Simulation summary

Q: What does GGA-PBEsol give for Cd$_4$SeTe$_3$ [#25]?
A: The calculated minimum direct band gap is 0.472 eV.

Task: estimate the HSE06 hybrid DFT result for 27R-carborundum (-3% [1$\bar{1}$00] uniaxial strain).
Answer: calculated minimum direct band gap 4.125 eV, strain energy E$_s$ 14.77 meV/atom and σ (uniaxial, tension positive) -15.38 GPa
When unstrained SiC (cubic, F-43m) is measured, the smallest direct gap is 6.0 eV (300 K).